crystal, system, theory, remark, enthalpy of mixing from the two-dimensional end members Hf4Se4Te3S and Zr4Se4Te3S of the same structure type [meV per atom]
Hf2Zr2Se4Te3S, sheet, DFT (PBE), doubtful: it includes the strain energy of another functional's geometry, -0.995
HfZr3Se4Te3S, 2D slab, PET-OMAD-S (machine-learned potential), doubtful: the cell and its end members may not have kept one structure, -0.190